Calculated properties

Formula  Symmetry  Functional  Remark  Cu₂ZnSiS₄–Cu₂ZnSiSe₄ mixing energy (Pmn21 endmembers as reference) [meV per atom]
triclinic Zn₂Cu₄Si₂Se₅S₃  P1  TM  doubtful: it includes the strain energy of another functional's geometry  1.770